Computed values

| formula | system | theory | smallest Ru–C separation [Å] |
|---|---|---|---|
| gaseous Ru(vtms)(CO)3⁻ | doublet, rearranged, anion of: tricarbonyl(vinyltrimethylsilane)ruthenium | ωB97X-D3(BJ) | 1.869 |